Simulation summary

r²SCAN run on Sr3Pd7Si2 (space group R-3m, No. 166) finished: shear modulus = 31.4 GPa, Young's modulus of elasticity = 84.1 GPa, Poisson ratio (ν) = 0.34, calculated density = 7.62 g/cc, bulk modulus = 85.9 GPa, AU = 0.41
r²SCAN run on Na2CdCl4 (space group Pbam, No. 55) finished: shear modulus = 12.3 GPa, Young's modulus of elasticity = 32.2 GPa, Poisson ratio (ν) = 0.31, calculated density = 3.02 g/cc, bulk modulus = 28.6 GPa, AU = 0.30
r²SCAN run on Ca2Rh4AgSb3 (space group P-4m2) finished: shear modulus = 28.3 GPa, Young's modulus of elasticity = 78.2 GPa, Poisson ratio (ν) = 0.38, calculated density = 7.77 g/cc, bulk modulus = 108 GPa, AU = 0.42
r²SCAN run on LaAg4Zn (space group F-43m, No. 216) finished: shear modulus = 24.0 GPa, Young's modulus of elasticity = 65.6 GPa, Poisson ratio (ν) = 0.37, calculated density = 8.61 g/cc, bulk modulus = 82.4 GPa, AU = 0.28
r²SCAN run on Ti4AlGe6Si (space group I-4m2, No. 119) finished: shear modulus = 91.7 GPa, Young's modulus of elasticity = 220 GPa, Poisson ratio (ν) = 0.20, calculated density = 6.02 g/cc, bulk modulus = 120 GPa, AU = 0.17
r²SCAN run on LaGa3Al (space group I4mm, No. 107) finished: shear modulus = 23.2 GPa, Young's modulus of elasticity = 62.8 GPa, Poisson ratio (ν) = 0.35, calculated density = 6.01 g/cc, bulk modulus = 71.4 GPa, AU = 8.0
r²SCAN run on LaScNiP2 (space group P63mc, No. 186) finished: shear modulus = 70.1 GPa, Young's modulus of elasticity = 174 GPa, Poisson ratio (ν) = 0.24, calculated density = 5.31 g/cc, bulk modulus = 111 GPa, AU = 0.04
r²SCAN run on BaCoGe2 (space group Cmcm, No. 63) finished: shear modulus = 34.2 GPa, Young's modulus of elasticity = 85.6 GPa, Poisson ratio (ν) = 0.25, calculated density = 6.32 g/cc, bulk modulus = 55.8 GPa, AU = 0.57
r²SCAN run on shandite-type Rh3Pb2Se2 finished: shear modulus = 42.9 GPa, Young's modulus of elasticity = 111 GPa, Poisson ratio (ν) = 0.29, calculated density = 10.4 g/cc, bulk modulus = 88.1 GPa, AU = 0.13 [lab value: density 10.76 g/cm³ (calculated from X-ray cell)]
r²SCAN run on MnAu5Al (space group P4/mmm, No. 123) finished: shear modulus = 28.8 GPa, Young's modulus of elasticity = 80.4 GPa, Poisson ratio (ν) = 0.40, calculated density = 14.3 g/cc, bulk modulus = 129 GPa, AU = 0.92
r²SCAN run on La2Cu4GaGe3 (space group P-4m2, No. 115) finished: shear modulus = 54.6 GPa, Young's modulus of elasticity = 139 GPa, Poisson ratio (ν) = 0.27, calculated density = 7.54 g/cc, bulk modulus = 101 GPa, AU = 0.46
r²SCAN run on TiMnRhAl (space group I-4m2, No. 119) finished: shear modulus = 62.8 GPa, Young's modulus of elasticity = 165 GPa, Poisson ratio (ν) = 0.31, calculated density = 6.74 g/cc, bulk modulus = 146 GPa, AU = 3.1
r²SCAN run on Sc6AlSb2 (space group P-62m) finished: shear modulus = 41.8 GPa, Young's modulus of elasticity = 105 GPa, Poisson ratio (ν) = 0.26, calculated density = 4.28 g/cc, bulk modulus = 73.2 GPa, AU = 0.05
r²SCAN run on WMo5Al2 (space group P-4m2, No. 115) finished: shear modulus = 134 GPa, Young's modulus of elasticity = 338 GPa, Poisson ratio (ν) = 0.27, calculated density = 9.82 g/cc, bulk modulus = 241 GPa, AU = 0.18
r2SCAN+U run on In3MoO7 (space group P21, No. 4) finished: shear modulus = 71.2 GPa, Young's modulus of elasticity = 186 GPa, Poisson ratio (ν) = 0.31, calculated density = 6.87 g/cc, bulk modulus = 157 GPa, AU = 0.34
r²SCAN run on CaPtF6 (space group P-31c, No. 163) finished: shear modulus = 13.2 GPa, Young's modulus of elasticity = 33.3 GPa, Poisson ratio (ν) = 0.26, calculated density = 5.00 g/cc, bulk modulus = 21.8 GPa, AU = 3.5 [lab value: CaPtF6 (LiSbF6 type, R-3): density 4.86 g/cm³ (powder)]
r²SCAN run on La2Rh4GaGe3 (space group P-4m2, No. 115) finished: shear modulus = 39.8 GPa, Young's modulus of elasticity = 109 GPa, Poisson ratio (ν) = 0.37, calculated density = 8.72 g/cc, bulk modulus = 138 GPa, AU = 0.18
r²SCAN run on SrCaZn3 (space group Cmcm) finished: shear modulus = 15.2 GPa, Young's modulus of elasticity = 40.2 GPa, Poisson ratio (ν) = 0.32, calculated density = 4.22 g/cc, bulk modulus = 35.8 GPa, AU = 0.53
r²SCAN run on CaNiSb (space group Pnma, No. 62) finished: shear modulus = 45.0 GPa, Young's modulus of elasticity = 113 GPa, Poisson ratio (ν) = 0.25, calculated density = 5.93 g/cc, bulk modulus = 76.2 GPa, AU = 0.18
r2SCAN+rVV10 run on La10Ga5Cl4 (space group I4/mcm, No. 140) finished: shear modulus = 21.2 GPa, Young's modulus of elasticity = 55.5 GPa, Poisson ratio (ν) = 0.31, calculated density = 6.06 g/cc, bulk modulus = 48.1 GPa, AU = 0.72
r²SCAN run on Ba3MoO6 (space group C2/m, No. 12) finished: shear modulus = 22.8 GPa, Young's modulus of elasticity = 63.6 GPa, Poisson ratio (ν) = 0.39, calculated density = 5.95 g/cc, bulk modulus = 97.7 GPa, AU = 8.6
r²SCAN run on SrCa3Ru4O12 (space group Pm) finished: shear modulus = 81.5 GPa, Young's modulus of elasticity = 214 GPa, Poisson ratio (ν) = 0.31, calculated density = 5.78 g/cc, bulk modulus = 193 GPa, AU = 0.39
r²SCAN run on TiPd3Au4 (space group Immm, No. 71) finished: shear modulus = 47.8 GPa, Young's modulus of elasticity = 131 GPa, Poisson ratio (ν) = 0.37, calculated density = 14.8 g/cc, bulk modulus = 167 GPa, AU = 0.82
r²SCAN run on Sc5Ru4Sn (space group P4/mmm) finished: shear modulus = 54.9 GPa, Young's modulus of elasticity = 144 GPa, Poisson ratio (ν) = 0.31, calculated density = 7.10 g/cc, bulk modulus = 126 GPa, AU = 0.27
r2SCAN+rVV10 run on RbAuCl4 (space group C2/c, No. 15) finished: shear modulus = 5.8 GPa, Young's modulus of elasticity = 15.5 GPa, Poisson ratio (ν) = 0.33, calculated density = 4.18 g/cc, bulk modulus = 15.5 GPa, AU = 1.2 [lab value: density 4.02 g/cm³ (pycnometry)]
r²SCAN run on LaMg6Zn6 (space group Immm) finished: shear modulus = 43.6 GPa, Young's modulus of elasticity = 105 GPa, Poisson ratio (ν) = 0.20, calculated density = 4.60 g/cc, bulk modulus = 59.2 GPa, AU = 0.18
r²SCAN run on Ti3VC4 (space group Cmmm, No. 65) finished: shear modulus = 207 GPa, Young's modulus of elasticity = 498 GPa, Poisson ratio (ν) = 0.20, calculated density = 5.14 g/cc, bulk modulus = 278 GPa, AU = 0.01
r²SCAN run on Ti3Au2Ga (space group P4/mmm, No. 123) finished: shear modulus = 64.8 GPa, Young's modulus of elasticity = 169 GPa, Poisson ratio (ν) = 0.30, calculated density = 10.2 g/cc, bulk modulus = 140 GPa, AU = 0.70
r²SCAN run on LaPd2Pt3 (space group P6/mmm, No. 191) finished: shear modulus = 67.1 GPa, Young's modulus of elasticity = 179 GPa, Poisson ratio (ν) = 0.33, calculated density = 14 g/cc, bulk modulus = 175 GPa, AU = 0.05
r²SCAN run on ScMg3Pd3 (space group R3m, No. 160) finished: shear modulus = 26.1 GPa, Young's modulus of elasticity = 71.1 GPa, Poisson ratio (ν) = 0.36, calculated density = 5.73 g/cc, bulk modulus = 84.5 GPa, AU = 0.49
r²SCAN run on Ca2PtAlO6 (space group P21/c, No. 14) finished: shear modulus = 87.2 GPa, Young's modulus of elasticity = 227 GPa, Poisson ratio (ν) = 0.30, calculated density = 6.12 g/cc, bulk modulus = 188 GPa, AU = 0.14
r2SCAN+rVV10 run on MgHgTe2 (space group Pmn21, No. 31) finished: shear modulus = 13.1 GPa, Young's modulus of elasticity = 35.4 GPa, Poisson ratio (ν) = 0.35, calculated density = 5.86 g/cc, bulk modulus = 40.5 GPa, AU = 1.1